Calculated properties

Mg$_{4}$Se$_{3}$Te (space group Cm) by MACE-MPA-0 (machine-learned potential) → Debye characteristic temperature from elastic data 239.1 K
CsNaO2Cl (space group Cm) by GGA-PBEsol → Debye characteristic temperature from elastic data 178.1 K
RbBaSrO$_{6}$Cl (space group R3m) by GGA-PBEsol → Debye characteristic temperature from elastic data 333.2 K
BaCaOTe (space group P63mc) by GGA-PBEsol → Debye characteristic temperature from elastic data 201.2 K
ScPtPd$_{2}$ (space group P4/mmm) by HISS → Debye characteristic temperature from elastic data 327.4 K
CoGeSi (space group F$\bar{4}$3m) by GGA-PBEsol → Debye characteristic temperature from elastic data 396.1 K
Tl$_{2}$PdClBr$_{3}$ (space group Amm2) by GGA-PBEsol → Debye characteristic temperature from elastic data 123.1 K
HgMg2S2Se (space group R3m) by HISS+SOC → Debye characteristic temperature from elastic data 240.9 K
TiVNi (space group I4mm) by GGA-PBEsol → Debye characteristic temperature from elastic data 372.1 K
HfGe2SiO8 (space group I-4m2) by GGA-PBEsol → Debye characteristic temperature from elastic data 521.1 K
Cs2SrZn2S4 (space group C2/m) by GGA-PBEsol → Debye characteristic temperature from elastic data 226.4 K
Tl2PbICl3 (space group Cm) by SevenNet-0 (machine-learned potential) → Debye characteristic temperature from elastic data 71.57 K
Na$_{2}$In$_{2}$OSe$_{3}$ (space group C2) by HISS → Debye characteristic temperature from elastic data 184.7 K
Al$_{2}$SiS (space group I$\bar{4}$2d) by r2SCAN meta-GGA → Debye characteristic temperature from elastic data 500.3 K
K$_{2}$LuInO$_{4}$ (space group P2/m) by GGA-PBEsol → Debye characteristic temperature from elastic data 400.3 K
La3Au (space group P4/mmm) by GGA-PBEsol → Debye characteristic temperature from elastic data 159.2 K
Ba$_{2}$HfPtO$_{6}$ (space group Fm$\bar{3}$m) by MACE-MPA-0 (machine-learned potential) → Debye characteristic temperature from elastic data 426.0 K
ZnSiO3 (space group P-1) by BEEF-vdW → Debye characteristic temperature from elastic data 406.2 K
MgZnSe$_{2}$ (space group Pna2$_{1}$) by revPBE0 → Debye characteristic temperature from elastic data 260.5 K
WIr$_{2}$In (space group P4/mmm) by GGA-PBEsol → Debye characteristic temperature from elastic data 337.4 K
CuZn$_{2}$AlTe$_{4}$ (space group I$\bar{4}$2m) by GGA-PBEsol → Debye characteristic temperature from elastic data 233.8 K
BaSrTe$_{2}$O$_{6}$ (space group R$\bar{3}$) by HISS → Debye characteristic temperature from elastic data 265.7 K
Cu4SnPbSe6 (space group Cm) by GGA-PBEsol → Debye characteristic temperature from elastic data 204.3 K
TaNiGe (space group P$\bar{6}$m2) by GGA-PBEsol → Debye characteristic temperature from elastic data 363.0 K
AcAgOSe (space group P4/nmm) by DFT-LDA → Debye characteristic temperature from elastic data 253.5 K
Y$_{2}$S$_{2}$Te (space group Immm) by GGA-PBEsol → Debye characteristic temperature from elastic data 253.7 K
Ti$_{6}$N (space group Cmmm) by HSE06 hybrid DFT → Debye characteristic temperature from elastic data 612.9 K
Zr3Ni (space group P4/mmm) by HSE06 hybrid DFT → Debye characteristic temperature from elastic data 313.4 K
Ti3Pt2PdZn2Al (space group Amm2) by GGA-PBEsol → Debye characteristic temperature from elastic data 386.1 K
Sc$_{2}$Co$_{5}$NiB$_{4}$ (space group Cmmm) by MACE-MPA-0 (machine-learned potential) → Debye characteristic temperature from elastic data 677.5 K
TiTa$_{2}$C$_{2}$ (space group Immm) by GGA-PBEsol → Debye characteristic temperature from elastic data 471.8 K
ZnTaVO$_{6}$ (space group P1) by MACE-MPA-0 (machine-learned potential) → Debye characteristic temperature from elastic data 304.6 K